Relaxed structures from a DFT study of interstitial O near the interface of amorphous HfO2 on amorphous InGa3Zn2O8

They can include metastable forms and reference structures, such as a clean host or a free molecule. Learned potentials proposed many of the starting structures, and made any amorphous part.

A periodic cell (Ga30Hf40In10O161Zn20, charge -2), relaxed in r2SCAN:
261
Lattice="11 0 0 0 11 0 0 0 25.96" pbc="T T T"
Ga 0.869 4.88 0.183
O 0.629 1.36 0.394
Ga 1.809 9.356 0.571
O 4.277 0.012 0.667
O 4.506 5.768 0.718
O 0.639 7.962 0.757
O 3.471 8.491 0.927
Zn 4.723 1.912 1.01
O 10.238 5.836 0.958
In 9.695 2.521 1.127
O 7.651 10.02 1.335
Zn 7.255 0.916 1.73
O 1.81 5.539 1.673
O 7.174 5.912 1.667
Zn 7.07 8.01 1.812
In 9.741 9.909 1.85
O 0.969 10.364 1.923
Zn 5.719 4.61 2.049
O 6.178 2.648 2.139
Ga 4.492 9.817 2.129
Ga 1.337 1.331 2.159
O 3.101 2.053 2.186
Ga 0.454 6.777 2.284
O 9.07 7.864 2.287
O 0.491 3.061 2.44
In 3.44 6.837 2.446
O 9.303 0.93 2.483
Ga 8.844 5.607 2.543
O 8.775 3.735 2.61
Zn 2.56 3.878 2.631
O 5.247 8.13 2.881
O 5.71 0.113 3.001
O 1.625 7.89 3.169
O 4.224 4.937 3.278
O 3.272 10.22 3.456
O 10.505 5.809 3.573
Zn 7.414 2.886 3.714
Ga 1.428 9.713 3.732
Zn 3.983 1.058 3.762
Ga 0.114 4.101 4.008
O 10.237 9.744 4.006
O 1.11 0.795 4.063
O 8.019 6.191 4.197
O 1.884 4.372 4.454
In 9.02 8.025 4.45
Ga 6.674 10.688 4.489
In 10.006 0.916 4.554
O 3.513 6.99 4.744
O 7.075 8.935 4.703
Ga 5.452 7.891 4.778
O 7.904 1.068 4.888
Ga 3.48 5.121 5.007
O 6.441 3.712 5.112
O 10.242 3.003 5.181
O 3.607 2.07 5.294
Ga 7.232 5.282 5.562
O 1.582 9.36 5.572
O 5.832 6.434 5.826
O 5.78 0.266 5.977
In 1.804 1.358 6.025
Ga 2.744 8.069 6.036
Zn 4.885 3.084 6.309
O 4.516 8.724 6.328
O 9.735 7.961 6.381
O 10.768 0.369 6.572
Zn 10.974 9.388 6.646
Ga 7.355 1.202 6.758
O 3.655 4.697 6.781
O 0.038 5.244 6.807
O 8.34 5.163 7.036
Ga 10.296 3.528 7.068
Ga 4.631 10.411 7.101
Ga 9.718 6.423 7.349
O 2.921 0.08 7.368
O 8.923 2.209 7.44
O 1.008 2.75 7.366
O 6.204 2.412 7.531
Zn 1.836 5.245 7.46
O 2.089 7.295 7.548
Zn 5.353 6.987 7.573
O 8.177 10.736 7.737
Ga 9.775 0.637 8.191
O 7.047 7.698 8.3
O 0.295 9.799 8.635
O 5.616 10.461 8.634
In 7.681 3.75 8.657
Ga 7.276 9.445 8.796
Ga 2.076 10.376 8.859
Zn 1.757 2.594 9.035
O 9.802 4.036 9.028
O 5.989 4.905 9.012
O 3.765 2.857 9.129
O 10.063 6.958 9.11
Zn 5.44 1.577 9.181
O 4.391 6.74 9.243
Ga 4.166 4.698 9.36
Ga 2.622 7.368 9.369
O 2.265 5.394 9.525
O 3.295 9.188 9.516
Ga 10.586 8.621 9.941
O 1.888 0.751 10.018
O 9.853 1.007 10.032
O 7.085 2.261 9.972
In 6.515 6.716 10.124
O 8.834 9.288 10.099
Ga 9.851 5.464 10.184
O 1.192 7.816 10.557
O 6.38 8.998 10.573
Ga 4.706 9.906 10.59
O 4.783 0.722 10.802
O 1.414 3.126 10.831
O 8.111 5.487 10.777
Ga 8.293 1.484 10.99
Zn 0.399 0.365 11.145
In 3.32 2.07 11.23
O 3.861 4.296 11.329
Ga 1.959 4.924 11.429
O 10.945 5.181 11.651
Ga 7.861 9.447 11.665
O 10.953 9.582 11.841
O 5.664 6.536 12.003
In 10.71 3.05 12.13
O 7.659 0.223 12.234
O 8.716 2.745 12.237
O 4.345 9.35 12.333
Zn 7.802 4.498 12.447
Ga 1.09 8.082 12.467
Ga 4.992 4.985 12.586
O 2.153 6.46 12.688
O 0.283 1.191 12.94
O 3.03 1.289 13.13
Zn 5.709 8.168 13.084
O 7.653 8.418 13.099
O 1.696 3.983 13.158
O 6.169 3.753 13.265
O 10.651 7.426 13.466
Zn 10.369 10.332 13.515
Zn 3.375 10.384 13.558
O 8.873 5.372 13.793
Hf 0.205 5.502 13.883
O 2.117 8.693 14.021
Hf 7.31 0.876 14.247
Hf 1.715 2.308 14.229
Zn 8.796 7.322 14.229
O 10.607 3.544 14.335
O 4.245 5.288 14.263
Hf 3.193 6.995 14.591
O 8.864 10.766 14.697
O 5.012 7.92 14.888
O 5.609 1.852 15.059
O 0.283 10.447 15.174
O 8.455 2.166 15.337
Hf 5.253 3.826 15.27
O 1.697 5.784 15.26
O 6.226 10.466 15.286
O 3.162 10.699 15.464
O 3.131 3.03 15.566
Hf 8.942 4.225 15.554
O 6.953 4.927 15.736
O 10.211 5.835 15.78
O 0.857 1.752 15.992
O 8.104 7.887 16.003
Hf 10.014 0.854 16.076
Hf 1.598 9.408 16.166
Hf 4.737 0.516 16.389
Hf 6.274 8.659 16.375
O 2.809 7.666 16.566
O 0.092 8.048 16.832
O 0.187 3.958 17.108
Hf 0.774 6.112 17.055
Hf 1.973 2.944 17.305
O 5.267 3.928 17.286
O 9.997 10.38 17.518
O 8.546 4.29 17.583
O 5.553 7.135 17.58
O 4.879 9.73 17.596
O 6.138 1.135 17.747
Hf 9.197 8.412 17.703
Hf 6.841 5.466 17.83
O 3.587 1.659 17.881
O 9.629 1.815 17.872
O 2.189 10.038 17.939
O 7.451 9.518 17.984
O 2.311 4.853 18.051
Hf 3.73 8.05 18.415
O 8.264 6.78 18.637
O 1.135 1.704 18.759
Hf 10.11 3.625 18.808
Hf 5.34 2.719 18.921
O 10.823 5.745 18.892
O 1.76 7.511 19.049
Hf 10.218 0.423 19.24
Hf 6.61 10.914 19.316
Hf 2.738 0.409 19.394
O 6.219 4.6 19.556
O 10.16 8.381 19.551
O 3.942 6.409 19.671
O 7.032 2.015 19.898
Hf 1.847 5.607 19.925
O 4.715 0.899 20.049
O 3.487 9.389 20.059
O 8.504 10.766 20.143
O 8.892 4.493 20.189
O 0.853 10.689 20.233
O 0.794 3.9 20.312
Hf 9.485 6.454 20.393
O 9.912 2.067 20.468
O 4.172 3.41 20.459
Hf 0.947 8.7 20.532
O 6.243 9.748 21
O 2.408 1.544 21.2
Hf 4.781 5.292 21.201
Hf 7.673 3.293 21.291
O 0.423 6.75 21.294
O 8.116 7.669 21.323
Hf 0.61 2.313 21.514
O 2.71 5.601 21.76
Hf 8.203 9.606 21.849
Hf 4.444 9.033 21.878
Hf 4.236 1.995 22.05
O 5.348 7.172 22.02
O 10.322 9.447 21.976
O 6.656 4.893 22.054
O 2.333 8.428 22.124
O 9.152 5.646 22.413
O 6.245 2.154 22.526
O 4.262 10.949 22.549
O 4.252 3.968 22.927
Hf 7.285 6.668 22.933
O 8.709 2.823 22.973
O 0.482 3.485 23.132
Hf 1.662 6.767 23.081
O 0.456 0.944 23.244
O 7.273 8.698 23.517
O 8.728 10.761 23.524
Hf 10.72 10.162 23.78
Hf 9.662 4.4 23.889
O 0.35 8.202 23.976
O 4.295 8.917 24.032
O 3.179 1.707 24.052
Hf 7.108 2.217 24.418
O 3.13 6.373 24.407
O 0.329 5.798 24.514
O 5.82 5.976 24.471
Hf 3.927 10.852 24.576
O 6.079 0.311 24.689
Hf 1.269 2.195 24.679
O 8.542 6.506 24.681
Hf 4.151 4.5 24.806
O 1.911 10.286 24.96
O 8.056 3.914 25.115
Hf 7.518 9.988 25.166
O 5.425 3.017 25.419
Hf 10.207 7.375 25.414
Hf 4.673 7.462 25.373
O 10.684 3.512 25.544
O 2.34 3.838 25.489
O 9.635 9.423 25.554
Zn 7.229 5.498 25.789
O 8.21 1.282 25.89
O 6.333 8.392 25.957

A periodic cell (Ga30Hf40In10O161Zn20, charge -1, net moment 1 μB), relaxed in r2SCAN:
261
Lattice="11 0 0 0 11 0 0 0 25.96" pbc="T T T"
Ga 0.869 4.877 0.188
O 0.621 1.358 0.396
Ga 1.805 9.357 0.567
O 4.277 0.015 0.672
O 4.502 5.767 0.726
O 0.628 7.97 0.771
O 3.467 8.49 0.927
Zn 4.722 1.915 1.009
O 10.239 5.835 0.965
In 9.688 2.521 1.127
O 7.653 10.011 1.337
Zn 7.251 0.908 1.73
O 1.807 5.536 1.683
O 7.175 5.909 1.67
Zn 7.07 8.006 1.803
In 9.742 9.902 1.846
O 0.973 10.365 1.928
Zn 5.707 4.615 2.03
Ga 4.491 9.813 2.125
Ga 1.335 1.332 2.153
O 3.099 2.055 2.19
O 6.167 2.655 2.164
Ga 0.451 6.777 2.29
O 9.063 7.856 2.302
O 0.489 3.06 2.445
In 3.437 6.835 2.439
O 9.3 0.925 2.483
Ga 8.842 5.607 2.548
O 8.778 3.733 2.628
Zn 2.561 3.879 2.64
O 5.247 8.125 2.877
O 5.714 0.109 3.003
O 1.624 7.884 3.183
O 4.231 4.938 3.296
O 3.28 10.212 3.464
O 10.501 5.81 3.584
Zn 3.983 1.055 3.747
Zn 7.407 2.89 3.719
Ga 1.432 9.711 3.729
Ga 0.11 4.101 4.006
O 10.236 9.742 4.012
O 1.11 0.796 4.063
O 8.013 6.177 4.216
In 10.004 0.915 4.538
O 1.882 4.366 4.47
In 9.015 8.022 4.453
Ga 6.676 10.684 4.489
O 7.068 8.931 4.722
O 3.516 7.001 4.752
Ga 5.452 7.879 4.762
O 7.904 1.067 4.891
Ga 3.471 5.134 5.013
O 10.254 2.997 5.191
O 6.487 3.67 5.199
O 3.613 2.049 5.297
Ga 7.232 5.29 5.594
O 1.586 9.381 5.579
O 5.816 6.425 5.829
O 5.789 0.274 5.984
In 1.794 1.364 6.012
Ga 2.736 8.079 6.031
Zn 4.867 3.091 6.293
O 4.516 8.732 6.347
O 9.73 7.971 6.388
O 10.754 0.38 6.574
Zn 10.969 9.399 6.636
Ga 7.353 1.219 6.747
O 3.653 4.682 6.788
O 0.034 5.245 6.815
Ga 10.303 3.528 7.065
O 8.33 5.186 7.075
Ga 4.618 10.433 7.089
O 2.917 0.102 7.377
O 8.898 2.234 7.444
O 1.016 2.749 7.374
Ga 9.725 6.435 7.355
Zn 1.834 5.24 7.455
Zn 5.326 7.088 7.543
O 2.096 7.292 7.545
O 6.161 2.404 7.56
O 8.163 10.759 7.741
Ga 9.768 0.653 8.179
O 7.031 7.728 8.287
O 0.313 9.792 8.63
O 5.594 10.525 8.648
In 7.711 3.772 8.691
Ga 7.297 9.462 8.798
Ga 2.081 10.369 8.858
Zn 1.751 2.549 9.04
O 9.819 4.029 9.044
O 3.792 2.813 9.148
O 5.996 4.857 9.084
O 10.073 6.964 9.117
Zn 5.431 1.599 9.17
O 4.406 6.736 9.213
Ga 4.17 4.696 9.354
Ga 2.637 7.362 9.359
O 2.288 5.378 9.513
O 3.32 9.19 9.509
O 7.095 2.194 9.928
Ga 10.603 8.624 9.94
O 1.923 0.734 10.043
O 9.874 1.004 10.015
In 6.508 6.718 10.104
O 8.846 9.298 10.085
Ga 9.862 5.47 10.19
O 1.218 7.816 10.549
Ga 4.735 9.925 10.545
O 6.397 9.02 10.55
O 4.83 0.768 10.796
O 1.43 3.127 10.816
O 8.112 5.498 10.761
Ga 8.318 1.454 10.979
Zn 0.411 0.351 11.146
In 3.313 2.093 11.266
O 3.866 4.296 11.325
Ga 1.968 4.93 11.43
O 10.96 5.183 11.646
Ga 7.884 9.44 11.658
O 10.947 9.566 11.827
O 5.618 6.579 11.975
O 8.722 2.788 12.14
In 10.723 3.05 12.125
O 7.683 0.218 12.232
O 4.426 9.469 12.326
Zn 7.801 4.517 12.443
Ga 1.097 8.072 12.46
Ga 4.992 5.012 12.581
O 2.163 6.452 12.682
O 0.273 1.184 12.924
O 3.028 1.275 13.13
O 1.701 3.967 13.147
Zn 5.718 8.192 13.078
O 7.665 8.398 13.079
O 6.168 3.771 13.238
O 10.66 7.425 13.467
Zn 10.366 10.309 13.514
Zn 3.359 10.376 13.581
O 8.883 5.367 13.784
Hf 0.207 5.497 13.885
O 2.145 8.698 13.981
Hf 1.707 2.3 14.24
Zn 8.803 7.316 14.242
Hf 7.304 0.847 14.258
O 10.609 3.532 14.323
O 4.248 5.292 14.261
Hf 3.193 6.993 14.597
O 8.862 10.74 14.702
O 5.009 7.933 14.864
O 5.607 1.847 15.047
O 0.293 10.445 15.159
O 8.457 2.152 15.316
Hf 5.255 3.821 15.264
O 1.695 5.781 15.258
O 6.216 10.456 15.286
O 3.149 10.699 15.476
O 3.123 3.023 15.559
Hf 8.941 4.213 15.556
O 6.957 4.914 15.722
O 10.208 5.827 15.77
O 0.85 1.747 15.995
O 8.098 7.881 16.001
Hf 10.012 0.84 16.076
Hf 1.587 9.406 16.187
Hf 4.732 0.516 16.397
Hf 6.269 8.654 16.384
O 2.807 7.676 16.557
O 0.084 8.038 16.826
O 0.181 3.954 17.101
Hf 0.767 6.102 17.059
Hf 1.969 2.942 17.31
O 5.264 3.921 17.274
O 10.008 10.372 17.515
O 8.543 4.282 17.576
O 5.543 7.125 17.565
O 4.869 9.727 17.591
O 6.136 1.132 17.744
Hf 9.192 8.408 17.707
Hf 6.84 5.463 17.826
O 3.582 1.655 17.88
O 9.625 1.809 17.866
O 2.171 10.04 17.948
O 2.305 4.851 18.049
O 7.447 9.517 17.978
Hf 3.723 8.046 18.421
O 8.257 6.776 18.634
O 1.13 1.706 18.76
Hf 10.106 3.619 18.811
Hf 5.338 2.72 18.92
O 10.816 5.74 18.889
O 1.754 7.506 19.044
Hf 10.216 0.42 19.241
Hf 6.609 10.917 19.321
Hf 2.736 0.411 19.403
O 6.21 4.604 19.545
O 10.156 8.376 19.549
O 3.938 6.409 19.67
O 7.03 2.015 19.897
Hf 1.843 5.605 19.929
O 4.714 0.899 20.049
O 3.486 9.389 20.056
O 8.503 10.762 20.141
O 8.884 4.489 20.183
O 0.849 10.69 20.238
O 0.789 3.898 20.311
Hf 9.481 6.447 20.395
O 9.908 2.065 20.466
O 4.171 3.408 20.458
Hf 0.941 8.699 20.533
O 6.241 9.746 20.999
O 2.406 1.545 21.2
Hf 4.78 5.291 21.2
Hf 7.675 3.286 21.297
O 0.421 6.745 21.292
O 8.113 7.663 21.323
Hf 0.607 2.31 21.516
O 2.708 5.597 21.76
Hf 8.201 9.601 21.85
Hf 4.442 9.031 21.879
O 6.655 4.889 22.049
O 5.345 7.168 22.023
O 10.32 9.439 21.977
Hf 4.236 1.994 22.051
O 2.332 8.424 22.119
O 9.149 5.639 22.412
O 6.245 2.152 22.529
O 4.26 10.947 22.549
O 4.253 3.966 22.927
Hf 7.282 6.663 22.933
O 8.709 2.817 22.978
O 0.483 3.482 23.135
Hf 1.662 6.764 23.081
O 0.454 0.942 23.245
O 7.268 8.694 23.516
O 8.726 10.757 23.525
Hf 10.718 10.16 23.779
Hf 9.664 4.397 23.891
O 0.358 8.202 23.982
O 4.29 8.916 24.032
O 3.181 1.709 24.054
Hf 7.107 2.215 24.421
O 3.128 6.367 24.41
O 0.331 5.796 24.518
O 5.818 5.971 24.476
Hf 3.928 10.854 24.576
O 6.079 0.31 24.692
Hf 1.268 2.192 24.68
O 8.543 6.506 24.681
Hf 4.148 4.495 24.803
O 1.911 10.292 24.963
O 8.057 3.912 25.12
Hf 7.516 9.982 25.164
O 5.426 3.018 25.43
Hf 10.21 7.371 25.413
Hf 4.67 7.46 25.368
O 10.684 3.512 25.548
O 2.339 3.835 25.496
O 9.633 9.419 25.555
Zn 7.233 5.498 25.79
O 8.203 1.284 25.902
O 6.328 8.39 25.956

A periodic cell (Ga30Hf40In10O161Zn20, charge +1, net moment 1 μB), relaxed in HSE06:
261
Lattice="11 0 0 0 11 0 0 0 25.96" pbc="T T T"
O 6.287 8.434 0.009
Ga 0.902 4.855 0.165
O 0.683 1.351 0.389
Ga 1.822 9.38 0.563
O 4.31 0.004 0.658
O 4.532 5.761 0.739
O 10.311 5.852 0.915
O 0.499 8.118 0.859
O 3.453 8.478 0.906
Zn 4.801 1.898 1.009
In 9.795 2.463 1.111
O 7.762 9.976 1.282
Zn 7.339 0.86 1.698
O 1.851 5.526 1.652
O 7.202 5.867 1.706
Zn 7.099 7.986 1.772
In 9.819 9.809 1.83
O 1.069 10.39 1.956
Ga 1.432 1.304 2.147
O 6.251 2.638 2.145
Zn 5.724 4.595 2.085
Ga 4.514 9.79 2.092
O 3.179 2.042 2.191
Ga 0.53 6.782 2.257
O 0.614 3.04 2.386
O 9.027 7.783 2.358
O 9.372 0.873 2.468
Ga 8.905 5.643 2.55
In 3.481 6.781 2.453
O 8.934 3.753 2.55
Zn 2.64 3.859 2.703
O 5.228 8.094 2.858
O 5.795 0.063 2.962
O 1.738 7.865 3.139
O 4.238 4.934 3.377
O 10.608 5.808 3.534
O 3.362 10.182 3.481
Zn 7.58 2.894 3.622
Zn 4.069 1.022 3.712
Ga 1.528 9.669 3.73
Ga 0.161 4.08 3.874
O 10.291 9.655 3.976
O 1.17 0.769 4.081
O 8.204 6.065 4.317
In 10.08 0.799 4.503
In 9.042 7.982 4.502
Ga 6.746 10.666 4.461
O 1.894 4.295 4.558
Ga 5.435 7.904 4.713
O 7.087 8.903 4.687
O 8.012 0.988 4.931
O 3.466 6.926 4.887
O 10.247 2.974 5.021
O 6.623 3.587 5.098
Ga 3.45 5.085 5.155
O 3.682 1.991 5.267
Ga 7.209 5.223 5.559
O 1.596 9.323 5.584
O 5.88 6.459 5.712
O 5.843 0.258 5.953
In 1.894 1.296 5.997
Zn 5.061 2.944 6.144
Ga 2.749 8.054 6.122
O 4.558 8.723 6.345
O 9.716 7.926 6.46
O 10.779 0.348 6.568
Ga 7.396 1.149 6.742
Zn 10.995 9.348 6.687
Ga 10.423 3.435 6.785
O 4.057 4.555 6.834
Ga 4.713 10.418 7.101
O 1.034 2.678 7.288
O 7.888 5.24 7.3
O 10.485 5.175 7.282
O 2.997 0.045 7.375
Zn 5.637 7.254 7.414
O 9.05 2.376 7.549
O 6.269 2.352 7.572
Ga 9.058 6.672 7.633
O 2.019 7.464 7.702
O 8.248 10.812 7.765
Ga 9.847 0.698 8.169
Zn 0.883 5.942 8.22
O 7.368 7.719 8.195
O 5.721 10.472 8.623
In 7.643 3.634 8.66
O 0.376 9.803 8.68
Ga 4.195 4.695 8.751
Ga 7.38 9.47 8.832
O 4.509 6.68 8.891
Ga 2.162 10.359 8.87
Zn 1.8 2.642 8.971
Zn 5.394 1.585 9.214
O 3.749 2.925 9.202
O 10.151 6.916 9.225
Ga 2.806 7.43 9.44
O 5.978 4.654 9.594
O 2.334 5.507 9.559
O 3.412 9.21 9.578
O 1.911 0.79 9.956
O 9.858 1.055 10.003
Ga 10.655 8.675 9.999
O 7.128 2.078 10.066
O 8.877 9.397 10.099
In 6.225 6.659 10.227
O 8.828 4.17 10.438
O 6.313 8.842 10.467
O 1.303 7.835 10.627
O 1.107 3.193 10.682
Ga 9.482 5.888 10.707
Ga 4.791 9.943 10.69
O 4.738 0.764 10.832
Ga 8.253 0.954 10.983
Zn 0.434 0.347 11.059
O 8.086 6.945 11.076
In 3.191 2.028 11.28
Ga 1.781 4.875 11.286
Zn 7.158 3.474 11.539
Ga 7.861 8.855 11.627
O 10.933 5.337 11.681
In 10.277 3.074 11.817
O 3.377 4.04 11.818
O 5.048 6.602 11.949
O 10.967 9.544 11.854
O 7.542 10.722 12.133
O 4.404 9.414 12.402
O 8.311 2.114 12.482
Ga 1.054 8.042 12.515
Ga 4.662 4.993 12.638
O 10.848 1.209 12.666
O 2.053 6.312 12.855
O 2.586 1.02 12.973
O 6.101 3.922 13.021
Zn 5.607 8.102 13.149
O 8.591 5.377 13.218
O 0.852 3.617 13.341
O 7.511 8.296 13.319
Zn 10.213 10.464 13.395
O 10.547 7.357 13.463
O 9.245 4.319 13.639
Zn 3.288 10.303 13.594
Hf 0.32 5.498 13.871
Hf 7.208 0.823 14.013
O 2.015 8.63 14.077
Hf 1.231 1.831 14.22
Zn 8.784 7.333 14.392
O 4.323 5.204 14.493
O 8.749 10.695 14.618
Hf 3.173 6.944 14.715
O 5.429 1.866 14.818
O 4.933 7.895 14.964
Hf 5.723 3.871 15.129
O 0.407 10.955 15.11
O 6.122 10.482 15.234
O 10.533 2.381 15.308
O 1.698 5.669 15.341
O 8.031 2.095 15.392
O 3.108 10.628 15.506
O 2.433 2.572 15.615
O 10.169 5.635 15.61
O 7.318 4.914 15.698
Hf 9.163 3.867 15.95
Hf 9.649 0.792 16.065
O 8.037 7.77 16.131
Hf 1.461 9.481 16.194
Hf 4.71 0.578 16.29
Hf 6.232 8.719 16.374
O 2.672 7.704 16.577
O 10.974 7.98 16.709
O 5.368 3.933 17.113
Hf 0.706 6.098 17.071
O 0.121 3.925 17.171
Hf 1.994 3.039 17.428
O 10.182 10.309 17.433
O 5.533 7.176 17.588
O 4.865 9.764 17.579
O 6.11 1.159 17.662
O 8.531 4.237 17.788
Hf 6.878 5.558 17.802
Hf 9.161 8.416 17.758
O 3.61 1.768 17.899
O 9.515 1.798 17.863
O 7.503 9.624 17.888
O 2.186 9.986 17.927
O 2.297 4.963 18.013
Hf 3.681 8.091 18.402
O 1.096 1.583 18.523
O 8.273 6.783 18.698
Hf 5.38 2.769 18.834
O 10.807 5.717 18.925
Hf 10.134 3.584 18.972
O 1.714 7.537 19.053
Hf 10.274 0.387 19.168
Hf 2.806 0.387 19.35
Hf 6.623 10.98 19.28
O 6.214 4.676 19.465
O 10.16 8.385 19.559
O 3.89 6.439 19.669
O 7.048 2.06 19.84
Hf 1.843 5.651 19.945
O 4.769 0.907 19.989
O 3.508 9.423 20.036
O 8.542 10.776 20.088
O 0.918 3.803 20.206
O 0.897 10.715 20.214
O 10.04 2.008 20.425
O 4.271 3.416 20.436
O 8.984 4.473 20.36
Hf 9.492 6.469 20.471
Hf 0.944 8.728 20.572
O 6.274 9.768 20.923
O 2.479 1.54 21.094
Hf 4.778 5.325 21.185
Hf 7.599 3.308 21.316
O 0.439 6.735 21.303
O 8.124 7.681 21.343
Hf 0.687 2.234 21.521
O 2.716 5.584 21.758
Hf 8.21 9.628 21.809
Hf 4.488 9.05 21.863
Hf 4.283 2.003 22.025
O 6.661 4.941 22.014
O 5.346 7.184 22.006
O 10.36 9.422 21.965
O 2.368 8.417 22.083
O 6.274 2.161 22.528
O 9.152 5.739 22.544
O 4.331 10.962 22.534
O 8.744 2.795 22.9
O 4.284 3.968 22.906
Hf 7.268 6.713 22.983
O 0.556 3.451 23.085
Hf 1.703 6.773 23.091
O 0.509 0.927 23.221
O 7.176 8.766 23.437
O 8.76 10.738 23.487
Hf 9.746 4.318 23.811
Hf 10.756 10.147 23.773
O 3.224 1.702 24.006
O 0.445 8.213 23.998
O 4.29 8.918 24.014
Hf 7.144 2.24 24.434
O 3.145 6.356 24.417
O 0.344 5.785 24.481
O 5.824 5.986 24.483
Hf 3.983 10.852 24.565
O 6.143 0.328 24.715
Hf 1.333 2.172 24.677
Hf 4.191 4.497 24.788
O 8.444 6.796 24.785
O 8.081 4.008 24.974
O 1.952 10.321 24.963
Hf 7.554 9.943 25.122
O 5.467 3.026 25.417
Hf 10.24 7.358 25.385
Hf 4.657 7.469 25.382
O 10.721 3.49 25.506
O 2.372 3.826 25.458
O 9.673 9.439 25.494
Zn 7.29 5.536 25.802
O 8.27 1.374 25.899
